crystal; symmetry; system; functional; remark; magnetic moment per atom [μB per atom]
V3Fe4 intermetallic; I4/mmm; +2% isotropic strain within the (001) plane; r2SCAN; doubtful; 0.9